DFT results

Ti substituting for Si at the (112)[1-10] symmetric tilt grain boundary in C11b WSi2, one solute atom per 0.82 nm² by RPBE (remark: not checked against measurements; the solute relaxes over 1 Å off that site) -> segregation energy from a substitutional site in bulk WSi2 (negative if bound) (most stable site) -1.42 eV